DFT results

r²SCAN run on α-gallium(III) oxide [No. 167], Cd dopant on a Ga site (Cd_Ga) (remark: this charge state isn't settled) finished: distance from the Cd atom to its nearest neighbour, O (charge +1) = 2.10 Å, displacement of the Cd atom from the lattice site (charge +1) = 0.02 Å, distance from the Cd atom to its nearest neighbour, O (charge -1) = 2.11 Å, displacement of the Cd atom from the lattice site (charge -1) = 0.22 Å